Computed values

We ran DFT (r2SCAN) on Fe2 Zn1 (#63) and found that its absorption cross section per unit volume of a small sphere in water from 400 to 700 nm is 16 μm²/μm³ and its absorption cross section per unit volume of a small sphere in water from 700 to 1350 nm is 5.8 μm²/μm³.
We ran DFT (r2SCAN) on Mg5Au2In2 (Cmce) and found that its absorption cross section per unit volume of a small sphere in water from 400 to 700 nm is 8.8 μm²/μm³ and its absorption cross section per unit volume of a small sphere in water from 700 to 1350 nm is 2.0 μm²/μm³.
When Al8 Mg1 Pd6 (#148) is calculated with DFT (r2SCAN), the absorption cross section per unit volume of a small sphere in water from 400 to 700 nm is 23 μm²/μm³ and the absorption cross section per unit volume of a small sphere in water from 700 to 1350 nm is 7.9 μm²/μm³.
We ran DFT (r2SCAN) on ordered TiCuGe0.5Si0.5As (#115) and found that its absorption cross section per unit volume of a small sphere in water from 400 to 700 nm is 11 μm²/μm³ and its absorption cross section per unit volume of a small sphere in water from 700 to 1350 nm is 4.4 μm²/μm³.
We ran DFT (r2SCAN) on YSeS (P21/c) and found that its absorption cross section per unit volume of a small sphere in water from 400 to 700 nm is 15 μm²/μm³ and its absorption cross section per unit volume of a small sphere in water from 700 to 1350 nm is 1.6 μm²/μm³.
We ran DFT (r2SCAN) on HfZr2TiO (P4/mmm) and found that its absorption cross section per unit volume of a small sphere in water from 400 to 700 nm is 14 μm²/μm³ and its absorption cross section per unit volume of a small sphere in water from 700 to 1350 nm is 4.3 μm²/μm³.
When Mo3 Ru1 V2 (#141) is calculated with DFT (r2SCAN), the absorption cross section per unit volume of a small sphere in water from 400 to 700 nm is 8.1 μm²/μm³ and the absorption cross section per unit volume of a small sphere in water from 700 to 1350 nm is 3.9 μm²/μm³.
When Ni4 P2 Sr1 (#65) is calculated with DFT (r2SCAN), the absorption cross section per unit volume of a small sphere in water from 400 to 700 nm is 26 μm²/μm³ and the absorption cross section per unit volume of a small sphere in water from 700 to 1350 nm is 7.4 μm²/μm³.
We ran DFT (r2SCAN) on Cu1 Pd4 Sb1 (#65) and found that its absorption cross section per unit volume of a small sphere in water from 400 to 700 nm is 24 μm²/μm³ and its absorption cross section per unit volume of a small sphere in water from 700 to 1350 nm is 5.5 μm²/μm³.
We ran r2SCAN+rVV10 on CsRbPo4 (P4/mmm) and found that its absorption cross section per unit volume of a small sphere in water from 400 to 700 nm is 61 μm²/μm³ and its absorption cross section per unit volume of a small sphere in water from 700 to 1350 nm is 0.39 μm²/μm³.
We ran DFT (r2SCAN) on GaSn4 (C2/m) and found that its absorption cross section per unit volume of a small sphere in water from 400 to 700 nm is 4.5 μm²/μm³ and its absorption cross section per unit volume of a small sphere in water from 700 to 1350 nm is 1.1 μm²/μm³.
When In2 Rh3 Sn1 Y3 (#38) is calculated with DFT (r2SCAN), the absorption cross section per unit volume of a small sphere in water from 400 to 700 nm is 16 μm²/μm³ and the absorption cross section per unit volume of a small sphere in water from 700 to 1350 nm is 6.9 μm²/μm³.
When In1 Rh8 Y3 (#160) is calculated with DFT (r2SCAN), the absorption cross section per unit volume of a small sphere in water from 400 to 700 nm is 15 μm²/μm³ and the absorption cross section per unit volume of a small sphere in water from 700 to 1350 nm is 3.3 μm²/μm³.
When Ru1 Zr3 (#71) is calculated with DFT (r2SCAN), the absorption cross section per unit volume of a small sphere in water from 400 to 700 nm is 13 μm²/μm³ and the absorption cross section per unit volume of a small sphere in water from 700 to 1350 nm is 4.3 μm²/μm³.
We ran r2SCAN+rVV10 on La4 P1 Pt1 Te2 (#10) and found that its absorption cross section per unit volume of a small sphere in water from 400 to 700 nm is 8.7 μm²/μm³ and its absorption cross section per unit volume of a small sphere in water from 700 to 1350 nm is 12 μm²/μm³.
We ran DFT (r2SCAN) on Ga1 Mg4 Sn4 (#139) and found that its absorption cross section per unit volume of a small sphere in water from 400 to 700 nm is 5.7 μm²/μm³ and its absorption cross section per unit volume of a small sphere in water from 700 to 1350 nm is 1.8 μm²/μm³.
We ran DFT (r2SCAN) on Ca1 Mg4 Zn1 (#51) and found that its absorption cross section per unit volume of a small sphere in water from 400 to 700 nm is 12 μm²/μm³ and its absorption cross section per unit volume of a small sphere in water from 700 to 1350 nm is 2.8 μm²/μm³.
We ran DFT (r2SCAN) on O6 Pt1 Sr2 Y1 (#225) and found that its absorption cross section per unit volume of a small sphere in water from 400 to 700 nm is 2.8 μm²/μm³ and its absorption cross section per unit volume of a small sphere in water from 700 to 1350 nm is 2.1 μm²/μm³.
When Cr1 Ge3 Nd1 (#194) is calculated with DFT (r2SCAN), the absorption cross section per unit volume of a small sphere in water from 400 to 700 nm is 9.7 μm²/μm³ and the absorption cross section per unit volume of a small sphere in water from 700 to 1350 nm is 3.2 μm²/μm³.
When Ge4 Hf1 Ni4 Zr2 (#71) is calculated with DFT (r2SCAN), the absorption cross section per unit volume of a small sphere in water from 400 to 700 nm is 13 μm²/μm³ and the absorption cross section per unit volume of a small sphere in water from 700 to 1350 nm is 4.5 μm²/μm³.
We ran DFT (r2SCAN) on Ge1 In2 Mg1 (#123) and found that its absorption cross section per unit volume of a small sphere in water from 400 to 700 nm is 6.4 μm²/μm³ and its absorption cross section per unit volume of a small sphere in water from 700 to 1350 nm is 1.4 μm²/μm³.
When Ir1 Ni3 (#44) is calculated with DFT (r2SCAN), the absorption cross section per unit volume of a small sphere in water from 400 to 700 nm is 10 μm²/μm³ and the absorption cross section per unit volume of a small sphere in water from 700 to 1350 nm is 2.8 μm²/μm³.
We ran DFT (r2SCAN) on C2 Sb1 Sn1 Ti4 (#187) and found that its absorption cross section per unit volume of a small sphere in water from 400 to 700 nm is 15 μm²/μm³ and its absorption cross section per unit volume of a small sphere in water from 700 to 1350 nm is 6.2 μm²/μm³.
When Y6Zn5Ge (Cmmm) is calculated with DFT (r2SCAN), the absorption cross section per unit volume of a small sphere in water from 400 to 700 nm is 15 μm²/μm³ and the absorption cross section per unit volume of a small sphere in water from 700 to 1350 nm is 4.6 μm²/μm³.
We ran DFT (r2SCAN) on Ga2 Ni3 Sr1 (#191) and found that its absorption cross section per unit volume of a small sphere in water from 400 to 700 nm is 25 μm²/μm³ and its absorption cross section per unit volume of a small sphere in water from 700 to 1350 nm is 4.2 μm²/μm³.
When Y2Pd4AlGe3 (P-4m2) is calculated with DFT (r2SCAN), the absorption cross section per unit volume of a small sphere in water from 400 to 700 nm is 25 μm²/μm³ and the absorption cross section per unit volume of a small sphere in water from 700 to 1350 nm is 6.9 μm²/μm³.
When Ag1 C1 Ti3 (#63) is calculated with DFT (r2SCAN), the absorption cross section per unit volume of a small sphere in water from 400 to 700 nm is 18 μm²/μm³ and the absorption cross section per unit volume of a small sphere in water from 700 to 1350 nm is 5.5 μm²/μm³.
We ran DFT (r2SCAN) on Au1 Mg8 Pt2 (#12) and found that its absorption cross section per unit volume of a small sphere in water from 400 to 700 nm is 20 μm²/μm³ and its absorption cross section per unit volume of a small sphere in water from 700 to 1350 nm is 3.2 μm²/μm³.
When Mo2 Ta1 (#139) is calculated with DFT (r2SCAN), the absorption cross section per unit volume of a small sphere in water from 400 to 700 nm is 9.7 μm²/μm³ and the absorption cross section per unit volume of a small sphere in water from 700 to 1350 nm is 4.1 μm²/μm³.
When Ba1 Pd3 Sb2 (#12) is calculated with DFT (r2SCAN), the absorption cross section per unit volume of a small sphere in water from 400 to 700 nm is 24 μm²/μm³ and the absorption cross section per unit volume of a small sphere in water from 700 to 1350 nm is 8.2 μm²/μm³.
When YScPdAg (P4mm) is calculated with DFT (r2SCAN), the absorption cross section per unit volume of a small sphere in water from 400 to 700 nm is 31 μm²/μm³ and the absorption cross section per unit volume of a small sphere in water from 700 to 1350 nm is 8.3 μm²/μm³.
When LaPdAl11 (C2/m) is calculated with DFT (r2SCAN), the absorption cross section per unit volume of a small sphere in water from 400 to 700 nm is 8.1 μm²/μm³ and the absorption cross section per unit volume of a small sphere in water from 700 to 1350 nm is 1.8 μm²/μm³.